At the r2SCAN level, FeNiGa6 [#31] (remark: doubtful: it includes the strain energy of another functional's geometry) shows a mixing energy relative to NiGa3 and FeGa3 in the P42/mnm structure of -6.561 meV per atom.